| crystal | case | theory | remark | ionisation energy [eV] |
|---|---|---|---|---|
| ordered Zn0.75Cd0.25Br2 | atomically thin sheet, on the lattice of Zn3CoBr8 | LDA | - | 7.1 |
| BO2N | atomically thin sheet, +1% uniaxial strain in its plane, at right angles to a shortest lattice vector, other dimensions held | PBEsol | doubtful | 7.5 |